A two-dimensional crystal of HfZrS4 (hafnium zirconium sulfide) (space group C2/m) (N = 4 layers) was studied in DFT-LDA, where its cleavage energy equals 0.26 J m⁻².

A sheet of 3R-MoS2 (space group R3m) (3 layers) was studied in r²SCAN+rVV10, where its cleavage energy equals 0.38 J m⁻².

Within PBE+D3(BJ), a two-dimensional crystal of Sb2Se3 (space group Pnma) (N = 2 layers) is found to have a cleavage energy of 0.55 J m⁻².

A sheet of ZrVSe2Te2 (space group Pm) (1 layer) was studied in PBE+D3(BJ), where its cleavage energy equals 0.56 J m⁻².

A sheet of β-GaSe (space group P63/mmc) (1 layer) was studied in MACE-MPA-0+D3(BJ) (machine-learned potential), where its cleavage energy equals 0.33 J m⁻².

Within rev-vdW-DF2, a two-dimensional crystal of alpha-GeS (N = 4 layers) is found to have a cleavage energy of 0.51 J m⁻².

A two-dimensional crystal of TaS2 (tantalum sulfide) (space group R-3m) (N = 3 layers) was studied in WC (remark: doubtful: it includes the strain energy of another functional's geometry), where its cleavage energy equals 0.15 J m⁻².

Within PBE+D3(BJ), a sheet of TiSnF8 (space group Cmmm) (2 layers) is found to have a cleavage energy of 0.29 J m⁻².